{"compound": "Zr2Fe3Si", "space_group": "P63/mmc", "system": "(10-10) surface, 4.3 Å film", "method": "GGA-PBEsol", "net moment [μB/atom]": 0.75}